Simulation summary

1. rhombohedral Mn2ZrTiO6 (R3, no. 146): DFT-PBEsol largest spin moment on one atom 3.970 μB
2. trigonal Gd2O2Se (P-3m1, no. 164): DFT-PBEsol largest spin moment on one atom 6.781 μB